{"compound": "TaAl", "space_group": "I41/amd, no. 141", "system": "Ge_{Al}, 1-in-18 replacement", "method": "SevenNet-0 (machine-learned potential)", "energy of substitution [eV]": -0.2}
{"compound": "(1 1 0)-oriented YAlC surface", "space_group": "Cmcm, no. 63", "system": "film 13.0 angstroms in thickness", "method": "HISS", "electron work function [eV]": 3.2}